Calculated properties

LaAc3Fe4O12 (space group #137) / r²SCAN+U / formation energy from the elements: -2.8 eV per atom
Zr7B10S2 (space group P-6m2) / DFT (PBE) / formation energy from the elements: -1.1 eV per atom
Ta2NiSi2 (space group #127) / DFT (r2SCAN) / formation energy from the elements: -0.5 eV per atom
Cr2V5O8 (space group #12) / r²SCAN+U / formation energy from the elements: -2.2 eV per atom